monoclinic HfO2(001) on amorphous SiO2, Hf atom (bonded to 6 O at 2.05 to 2.32 Å and 1 Si at 2.82 Å; 1.9 Å from the defect's centre; 1.0 Å into the monoclinic HfO2 from the interface) at an O vacancy (charge 0; 0.6 Å into the amorphous SiO2 from the interface) in a stack
functional: r2SCAN ΔSCF on HSE06 geometries
remark: atoms' shifts narrowly missed their lab check; one small model of the interface; the frozen core made Hf's shifts 21% too large in test molecules
Hf 4f CLS vs. the average BE in the defect-free m-HfO2 interior: 0.27 eV

bilayer of a-HfO2 on top of a-In2O3, Hf atom (bonded to 6 O at 2.02 to 2.26 Å; 3.1 Å from the defect's centre; 3.6 Å into the amorphous HfO2 from the interface) at an O vacancy with added S (charge +6; 2.2 Å into the amorphous HfO2 from the interface) in a stack
functional: HSE06 ΔSCF
remark: atoms' shifts narrowly missed their lab check; one small model of the interface; includes a wider rearrangement of the stack; the frozen core made Hf's shifts 21% too large in test molecules
Hf 4f core-level shift relative to the same atom in the defect-free structure: 1.17 eV

amorphous HfO2 on amorphous InGa3Zn2O8, Hf atom (bonded to 6 O at 2.04 to 2.21 Å; 4.6 Å from the defect's centre; 0.1 Å into the amorphous InGa3Zn2O8 from the interface) at an O vacancy with added N (charge +5; 0.3 Å into the amorphous InGa3Zn2O8 from the interface) in a stack
functional: PBEsol ΔSCF on HSE06 geometries
remark: atoms' shifts narrowly missed their lab check; one small model of the interface; includes a wider rearrangement of the stack; atoms move off their sites; the frozen core made Hf's shifts 21% too large in test molecules; includes this model's interface dipole
EB − ⟨EB⟩ for Hf 4f (average taken inside the amorphous HfO2 without the defect): 0.54 eV
Hf 4f core-level shift in the initial-state approximation, relative to the average for atoms inside the amorphous HfO2 in the absence of the defect: 0.56 eV
final-state relaxation component of the hafnium 4f photoemission shift from the average line inside the amorphous HfO2 before the defect is introduced: -0.02 eV

HfO2-on-SiO2 dielectric stack on the (110) surface of silicon, Hf atom (bonded to 6 O at 1.94 to 2.70 Å; 2.3 Å from the defect's centre; 1.4 Å into the amorphous HfO2 from the SiO2/HfO2 interface nearest the channel's upper face) at an O vacancy (charge +2; 0.6 Å into the amorphous SiO2 from the SiO2/HfO2 interface nearest the channel's upper face) in a stack
functional: PBEsol ΔSCF on HSE06 geometries
remark: atoms' shifts narrowly missed their lab check; one small model of the interface; includes a wider rearrangement of the stack; a final state kept from drawing electrons into an empty level; the frozen core made Hf's shifts 21% too large in test molecules
EB − ⟨EB⟩ for Hf 4f (average taken inside the amorphous HfO2 without the defect): 0.95 eV
Hf 4f core-level shift in the initial-state approximation, relative to the average for atoms inside the amorphous HfO2 in the absence of the defect: 0.92 eV
final-state relaxation component of the hafnium 4f photoemission shift from the average line inside the amorphous HfO2 before the defect is introduced: 0.03 eV

β-Ga2O3 in C2/m, monoclinic, substitutional Hf impurity at the Ga site next to a H interstitial, charge 0, on the Ga site with 6 O at 1.94 to 2.07 Å, atom: Hf with 1 H at 2.04 Å and 6 O at 2.04 to 2.26 Å, part of the defect
functional: PBEsol ΔSCF on r2SCAN geometries
remark: such values missed their lab check, which had only other elements; the frozen core may make Hf's shifts 10 to 20% too large
Hf 4f BE shift referenced to the hafnium-on-gallium defect with charge +1: -0.68 eV

amorphous HfO2 on monolayer WSe2, Hf atom (bonded to 1 H at 1.89 Å and 5 O at 2.04 to 2.12 Å; bonded to the added H; 5.4 Å into the amorphous HfO2 from the interface) at interstitial H (charge -1; 6.6 Å into the amorphous HfO2 from the interface) in a stack
functional: PBEsol ΔSCF on HSE06+D3(BJ) geometries
remark: atoms' shifts narrowly missed their lab check; one small model of the interface; includes a wider rearrangement of the stack; the frozen core made Hf's shifts 21% too large in test molecules
EB − ⟨EB⟩ for Hf 4f (average taken inside the amorphous HfO2 without the defect): -0.32 eV
Hf 4f core-level shift in the initial-state approximation, relative to the average for atoms inside the amorphous HfO2 in the absence of the defect: -0.24 eV
final-state relaxation component of the hafnium 4f photoemission shift from the average line inside the amorphous HfO2 before the defect is introduced: -0.08 eV

HfZrO4 in Pc, La on Hf's site next to N on O's site, polar orthorhombic phase, Hf and Zr in alternate (001) planes, charge +2, on the O site with 2 Hf at 2.12 to 2.24 Å and 2 Zr at 2.15 to 2.26 Å, atom: Hf with 7 O at 1.96 to 2.80 Å and 1 N at 2.13 Å, 2.1 Å from the defect
functional: HSE06 ΔSCF on r2SCAN geometries
remark: such values missed their lab check, which had only other elements; the frozen core may make Hf's shifts 10 to 20% too large
Hf 4f core-level shift (CLS) referenced to the ideal bulk crystal: 0.04 eV

bilayer of a-HfO2 on top of a-Al2O3, Hf atom (bonded to 6 O at 1.99 to 2.23 Å; 4.7 Å from the defect's centre; 1.6 Å into the amorphous HfO2 from the interface) at an O vacancy with added H (charge +3; 1.2 Å into the amorphous HfO2 from the interface) in a stack
functional: r2SCAN ΔSCF on HSE06 geometries
remark: atoms' shifts narrowly missed their lab check; one small model of the interface; includes a wider rearrangement of the stack; atoms move off their sites; the passivant doesn't stay bonded at the defect; the frozen core made Hf's shifts 21% too large in test molecules
EB − ⟨EB⟩ for Hf 4f (average taken inside the amorphous HfO2 without the defect): 0.35 eV